Crystal, Symmetry, Method, Volume [Å³ per atom]
SrNiSeO₆, P312, MACE-MPA-0 (machine-learned potential), 12.7